Crystal	System	Theory	Reacting Ta-Cl distance at the transition state [Å]	Reacting Cl-Mo distance at the transition state [Å]
bare Mo(110)	reaction TaCl5 → TaCl4* + Cl* at a full inhibitor layer of (dimethylamino)trimethylsilane (bound by SiMe3(NMe2) → SiC5H14N* + ½ H2; 2.0 per nm²), less one molecule per cell,, 1.54 nm² cell	r²SCAN+rVV10	2.74	2.56